Computed values

Formula	Symmetry	Theory	Result
LaSr3P3	R3c	r²SCAN+rVV10	mass density 4.24 g/cc; ΔE vs. competing phases -36 meV/atom; E_coh 4.42 eV atom⁻¹
NiBe6	R-3	DFT-r2SCAN	mass density 3.25 g/cc; ΔE vs. competing phases 85 meV/atom; E_coh 4.05 eV atom⁻¹; DOS at EF 0.25 per eV per atom